Simulation summary

HfTiGe₂Si₂ [F222] by PBEsol => density of states within about 0.2 eV of the Fermi energy 0.341 states/eV per atom
AuInFe₄Se₈ [F-43m] by MACE-MPA-0 (machine-learned potential) => E_form -0.23 eV/atom
TaNb2CN2 [Immm], +1.5% uniaxial strain along [010], other dimensions held by PET-OMAD-S (machine-learned potential) => strain-induced change in total energy 4.594 meV per atom, uniaxial tensile stress (negative in compression) 8.869 GPa
AsPS₃ [C2/m] by optB88-vdW => volume per atom 21.3 Å3/atom